Cu1 Hf1 Sn1 [I4/mmm, #139], Pb(Sn), 1 in 10 by DFT-PBEsol => energy of substitution 0.99 eV
ordered Si1.5Ge0.5C [Pmn2_1, #31], C(i)^{0}, 24-atom cell, from the pure elements by hybrid DFT (HSE06) (remark: doubtful: it includes the strain energy of another functional's geometry) => defect formation enthalpy ΔHf 1.81 eV